Compound & Symmetry & System & Functional & Remark & Result \\
\hline
the aqueous cleavage of the Ga-As bond of Ga(OH)2(H2O)-AsH2 (a cluster model of GaAs) by acid hydrolysis with H3O⁺ & - & 4 further explicit waters, etchant at 1 mol/L, hydrolysis & ωB97M-V/SMD//B3LYP-D4 & this method missed its lab check; no saddle was found, so a constrained structure stands in for it; includes the metal's uptake of water; the metal may hold too few waters & relative electronic energy of TS2 (Ga-As scission, separated reactants as zero) -58.0 kJ/mol \\
amorphous InGaZnO_x (In/Ga/Zn molar ratio 1/2/1) & - & O atom (of a hydroxyl; neighbours Ga at 1.89 Å (which has 4 O), In at 2.31 Å (6 O); H at 1.003 Å; 1.0 Å from the defect) at interstitial H (charge -1; as a hydroxyl; nearest metals Ga at 2.3 Å, In at 2.5 Å, Ga at 2.6 Å, In at 2.8 Å and Ga at 2.9 Å) & HSE06 on r2SCAN geometries & such values missed their lab check; a learned potential made the glass; it may ionize in a larger cell; metals trap two of the electrons, and in HSE06 such forms are almost never as stable as charge +1; includes a lasting rearrangement of the glass & ¹⁷O QCC (C_Q) 6.14 MHz; asymmetry parameter of the nuclear quadrupole interaction 0.36 \\
conversion of [Sn(OH)$_{6}$]²⁻ and H$_{2}$O$_{2}$ to [Sn(HO$_{2}$)(OH)$_{5}$]²⁻ and H$_{2}$O in the aqueous phase & - & ligand, in any protonation state: peroxide & ωB97M-V/SMD//B3LYP-D4 with 12 explicit outer waters & not checked against measurements, and ωB97M-V/SMD's mean absolute error on binding constants is 1.8 log units & decimal logarithm of the equilibrium constant K at 25 °C 2.5; standard reaction free energy ΔG° at 25 °C -14.5 kJ/mol \\
TiSi(210) slab with one N atom substituted at the Si site 0.7 Å below its Si/Ti-terminated surface & - & axes b < c < a, N relaxes off the site & RPBE on rescaled rev-vdW-DF2 geometries & the same calculation in rev-vdW-DF2 missed its lab check on pure metals & formation energy of substitutional N at the Si site relative to NH$_{3}$(g) − 3/2 H$_{2}$(g) and Si(s) 1.66 eV; segregation energy relative to the equivalent site 5.0 Å below the surface (negative if this site is favored) -0.16 eV \\
Si(111):H (1 H per top Si) & - & etch step (*Si)3Si• + CF3I(g) → (*Si)3SiI + CF3(g) (the dangling bond taking I from CF3I), 1.15 nm² cell & HSE06-D3(BJ)//r2SCAN+rVV10 & its k-points omit Γ, so the gap may be too wide & computed electronic band gap of the thin slab prior to the step, with surface states included 1.49 eV; HOMO level of the slab before the etch step (E$_{vac}$ = 0) -5.30 eV; slab LUMO energy vs. vacuum before the reaction step -3.80 eV; computed electronic band gap of the thin slab in the transition structure, with surface states included 1.03 eV; computed E$_{LUMO}$ − E$_{HOMO}$ of the reacted thin slab (surface states counted, any gas product removed) 1.85 eV; slab HOMO energy vs. vacuum after reaction, with any gas-phase product removed -5.46 eV \\
interstitial H near the interface of amorphous Al2O3 on amorphous InGaZnO4 & - & 0.4 Å into the amorphous InGaZnO4 from interface 2, bonded to 1 O at charge +1, bonded to 1 In at charge -1 & DFT-HSE06 & one site in one model; one charge is only metastable; the glass itself may hold the carrier; its depth differs with its charge; this method missed its lab check & defect level (+1/-1) above E$_{V}$ of a-InGaZnO$_{4}$ 3.54 eV; CTL (+1/-1) depth below the a-InGaZnO$_{4}$ CBM -0.92 eV; defect level (+1/-1) above E$_{V}$ of a-Al$_{2}$O$_{3}$ 3.42 eV; CTL (+1/-1) depth below the a-Al$_{2}$O$_{3}$ CBM 2.02 eV \\
low-density a-InGaZnO$_{4}$ (ρ = 4.75 g/cm³) & - & Zn atom (bonded to 4 O; 3.49 Å from the defect) at an O vacancy (charge 0; the missing O was bonded to 2 In, 1 Ga and 1 Zn; nearest metals Zn at 1.8 Å, Ga at 1.9 Å, In at 2.6 Å, In at 2.6 Å and Ga at 3.3 Å) & LAK on r2SCAN geometries & such values missed their lab check; a learned potential made the glass & electric quadrupole interaction constant C_Q(⁶⁷Zn) 29.7 MHz \\
Al$_{0.75}$Sc$_{0.25}$N in the flat-layer P6_3/mmc-type hexagonal structure (planarity imposed), 16.7% of cation sites occupied by Ga & - & stress-free, one quasi-random Al28Sc12Ga8N48 cell & r2SCAN+rVV10 & - & N effective coordination number 4.5; average first-shell bond length of N 2.003 Å \\
gas-phase dissociative ionization e⁻ + SnH3(OiPr) → SnH2(OiPr)⁺ + H + 2 e⁻ & - & - & ωB97M-V//ωB97X-D3(BJ) & not checked against measurements & thermochemical threshold E$_{th}$(0 K) 10.24 eV \\
Ru(PhEt)(chd) adsorbed on Ru(10-15) & - & PhEt: ethylbenzene, chd: 1,3-cyclohexadiene & r2SCAN+rVV10//rev-vdW-DF2 & the same calculation in rev-vdW-DF2 missed its lab check on binding energies; a bond is so stretched that an adsorbate may be little more than its pieces; some starts fell apart, so it may be short-lived & ΔG of adsorption at 200 °C and a pressure of 10 Pa, harmonic adsorbate model -4.84 eV; ΔG of adsorption at 300 °C and a pressure of 10 Pa, harmonic adsorbate model -4.54 eV; ΔG of adsorption at 400 °C and a pressure of 10 Pa, harmonic adsorbate model -4.23 eV \\
diamond-cubic Ge & #227 & hydrogen at an interstitial site, charge +1, no free-carrier scattering, 1e20 defects/cm³ & r2SCAN + T-matrix and Boltzmann transport & this method missed its lab check on dopants that give free carriers; rough, as an atom is too loosely held to be harmonic & avg. phonon-defect scattering rate (ΔIFC only, f = 0.5 THz) 0.0035 ns⁻¹; avg. phonon-defect scattering rate (ΔIFC only, f = 1 THz) 0.059 ns⁻¹; avg. phonon-defect scattering rate (ΔIFC only, f = 1.5 THz) 0.72 ns⁻¹; avg. phonon-defect scattering rate (ΔIFC only, f = 2 THz) 33 ns⁻¹; avg. phonon-defect scattering rate (ΔIFC only, f = 3 THz) 13 ns⁻¹; avg. phonon-defect scattering rate (ΔIFC only, f = 4 THz) 3.9 ns⁻¹ \\
unfunctionalized hexagonal La$_{2}$O$_{3}$(0001) & - & reaction La* + B(CH3)3(g) → [1 B in La's place]* + La(CH3)3(g) at a top La atom (originally bonded to 6 O), 1.20 nm² cell & ωB97M-V//r2SCAN+rVV10 & not checked against measurements & ΔE$_{conv}$ 5.89 eV \\
CH$_{3}$CH$_{2}$CHC* → CH$_{3}$CHCHC* + H* on the Si-terminated C54-TiSi$_{2}$(111) surface & - & - & r2SCAN+rVV10//rev-vdW-DF2 & the same calculation in rev-vdW-DF2 missed its lab check & activation barrier relative to the adsorbed reactant 1.08 eV \\
Cl⁺ fragment ion production via e⁻ + ZrCl$_{4}$(NH$_{3}$) → ZrCl$_{3}$(NH$_{3}$) + Cl⁺ + 2e⁻ in the gas phase & - & - & PBE0-D3(BJ)//ωB97X-D3(BJ) & not checked against measurements & thermochemical threshold E$_{th}$(0 K) 17.70 eV \\
polar orthorhombic (Pca21) ZrO2 with Ti on 6.25% of the cation sites & - & (111) film at +3% biaxial strain, one quasi-random Zr30Ti2O64 cell, uniform polarization reversal with oxygen crossing the cation planes, through Pbcm & DFT (LDA) & not checked against measurements; the polar phase is strongly distorted & ferroelectric switching barrier 161.1 meV per formula unit; end-point energy difference of the switching path (final minus initial) at fixed dopant arrangement 6.5 meV per formula unit; P$_{s}$ along c (ΔP/2) 76.6 μC/cm2 \\
cubic Y$_{2}$O$_{3}$ & - & interstitial oxygen, charge -1, spin 1/2, about C1 symmetry, nucleus: O with 4 Y at 2.24 to 2.34 Å and 1 O at 2.29 Å, 2.29 Å from the atom with the most spin & DD-PBE0 on HSE06 geometries & this charge is never the stable one & isotropic ¹⁷O hyperfine constant A$_{iso}$ -56.5 MHz; axial component of the ¹⁷O hyperfine tensor, (A∥ − A$_{iso}$)/2 -42.0 MHz; oxygen-17 quadrupole coupling constant (QCC) -3.76 MHz; integrated spin magnetization in the atom's Voronoi volume 0.255 electrons \\
reaction Ni(tmeda)Cl* → Ni(tmeda)* + Cl* on Ni/Si-terminated NiSi(111) & - & tmeda: tetramethylethylenediamine & harmonic transition-state theory on rev-vdW-DF2 & this method missed its lab check on barriers; no saddle, as the path falls straight to the products & base-10 logarithm of the forward reaction rate constant in s⁻¹ at 200 °C 12.7; base-10 logarithm of the forward reaction rate constant in s⁻¹ at 300 °C 12.7; base-10 logarithm of the forward reaction rate constant in s⁻¹ at 400 °C 12.7; log10 k$_{b}$ (s⁻¹ per site, unit coverages) at 300 °C 5.3 \\
Os & #194 & isolated 0.43 nm thick (0001) slab, 2 atomic layers & RPBE on rescaled r2SCAN geometries & - & electronic density of states at the Fermi energy, N(E$_{F}$) 1.11 states/(eV atom) \\
Y$_{3}$Ni$_{6}$Ga$_{2}$ & #229 & r2SCAN structure & DFT-PBEsol & - & v$_{F}$ (Fermi-surface average) 2.24 ×10⁵ m/s \\
reaction H$_{2}$O + Si(OH)$_{3}$(OAs(OH)$_{2}$) → As(OH)$_{3}$ + Si(OH)$_{4}$ in aqueous solution & - & undissociated molecules at 1 mol/L in pure water, no explicit solvent & PBE0-D3(BJ)/SMD//B3LYP-D4 & checked against only a few measurements & Gibbs free energy of reaction at 25 °C -7.9 kJ/mol \\
amorphous InGaZnO_x (In/Ga/Zn molar ratio 1/1/4) & - & O vacancy (charge +1; the missing O was bonded to 1 Ga and 3 Zn; nearest metals Ga at 1.7 Å, Zn at 1.7 Å, Zn at 2.2 Å, Zn at 2.6 Å and Zn at 2.9 Å) & DFT-HSE06 & not checked against measurements; a learned potential made the glass & ΔE vs. the mean of the q+1 and q−1 charge states (state q never stable if ΔE > 0) 0.98 eV \\
bare Mo(110) & - & (tert-butylimido)tris(dimethylamido)tantalum adsorbed, 1.12 nm² cell & transition-state theory on r2SCAN+rVV10 & - & activation energy of non-dissociative desorption at 250 °C (Arrhenius) 4.13 eV; log10(ν$_{des}$ / s⁻¹) for desorption of the intact molecule at 250 °C 23.4; log10 of the first-order rate constant for molecular desorption in s⁻¹ at 150 °C -25.9; log10 of the first-order rate constant for molecular desorption in s⁻¹ at 250 °C -16.4; log10 of the first-order rate constant for molecular desorption in s⁻¹ at 350 °C -10.0; log10 of the first-order rate constant for molecular desorption in s⁻¹ at 450 °C -5.5 \\
Ge-doped layered hexagonal GaN with charge-compensating cation vacancies (Ge on 12.5%, vacancies on 4.17% of cation sites), layers held flat & - & stress-free, one quasi-random Ga40Ge6N48 cell & DFT-r2SCAN & not checked against measurements & a-axis length 3.286 Å; c-axis lattice constant 4.757 Å \\
amorphous In-Ga-Zn oxide (In:Ga:Zn = 1:3:2) & - & O atom (bonded to 2 Ga and 1 Zn at 1.83 to 2.06 Å), defect-free, quenched sample 4 & LAK on r2SCAN geometries & such values missed their lab check; a learned potential made the glass & ¹⁷O QCC (C_Q) 4.97 MHz \\
ZrB$_{2}$ & #191 & Ru$_{\mathrm{i}}$ migration & optB86b-vdW on r2SCAN geometries & not checked against measurements; may not be converged with the cell's size & dissolution energy of Ru at the rate-limiting saddle point (reference: bulk ruthenium) 11.07 eV \\
the Σ35 (513)[11-2] symmetric tilt grain boundary in fluorite CoSi2 & - & - & DFT-r2SCAN & not checked against measurements; may include another fault beside the boundary; a lower structure may exist & work of separation (W$_{sep}$) 3.05 J/m^2 \\
gaseous VI3 & - & name: vanadium triiodide & r2SCAN-D4//ωB97X-D3(BJ) & the singlet is spin-contaminated, so the true gap is probably about twice this & singlet–triplet electronic energy gap (E$_{S}$ − E$_{T}$) 0.42 eV \\
one Ge-for-Al substitution 2.9 Å deep in NiAl(100) with Al termination & - & - & rev-vdW-DF2 & this method missed its lab check on pure metals; the clean slab may be magnetic & energy to replace one aluminum atom with germanium using the elemental solids as reservoirs 1.15 eV \\
SiHMe3 adsorbed on bare TiN(100) & - & coverage 0.86 per nm², intact & r2SCAN+rVV10 & - & adsorbate charge state from Bader charge analysis (net charge, electron gain negative) -0.04 e; Δφ upon adsorption -0.45 eV \\
amorphous InGaZnO_x (In/Ga/Zn molar ratio 2/2/1) & - & O atom (neighbours Ga at 1.92 Å (which has 5 O), In at 2.05 Å (5 O), In at 2.12 Å (6 O)), defect-free, quenched sample 4, 1 eV broadening, energy scale calibrated to ZnO's measured peak & r2SCAN with half a core hole & such values missed their lab check; a learned potential made the glass & O K-edge absorption onset at a cross section of 0.25 Mb 531.41 eV; center of gravity of the O K-edge absorption from 528 to 548 eV 538.85 eV; oxygen K-edge absorption peak energy (1st of 4 peaks) 534.2 eV; position of the 2nd of 4 oxygen K-edge absorption peaks 539.7 eV; O K-edge XANES peak position (peak 3 of 4) 541.5 eV; 4th peak energy in O K-XANES (of 4 peaks) 545.6 eV \\
bare (111)-oriented rhodium surface & - & surface Rh atom (bonded to 9 Rh, and to Cl and Zr of the adsorbate; 0.1 Å above the adsorbate-free surface's top heavy atom; one of 3 alike) beside intact adsorbed ZrCl4, coverage 1.01 per nm² & r2SCAN on r2SCAN+rVV10 geometries & - & Bader charge on Rh in the ground state 0.04 e; Rh Bader charge (core-hole state, incl. hole charge) -0.07 e; initial-state ΔBE(Rh 3d5/2) range across like atoms (max − min) 0.06 eV \\
intermediate in the gas-phase ligand-exchange reaction RhF$_{6}$ + Al(CH$_{3}$)$_{3}$ → Rh(CH$_{3}$)F$_{5}$ + Al(CH$_{3}$)$_{2}$F & - & quartet, whose only reacting bonds are the old Rh-F and the new Al-F & PW6B95-D3(BJ)//ωB97X-D3(BJ) & not checked against measurements & enthalpy change from the free reactants at 298 K -374.5 kJ/mol \\